DFT results

Compound & Symmetry & Functional & Result \\
\hline
CsSnBO$_{3}$ & P2$_{1}$3 & HSE06 & calculated min. direct gap 4.59 eV; calculated energy gap including spin-orbit interaction 4.33 eV; calculated lowest direct bandgap including spin-orbit interaction 4.57 eV \\
Li$_{6}$UTi$_{2}$N$_{6}$ & P$\bar{3}$1m & HSE06 & calculated min. direct gap 0.95 eV \\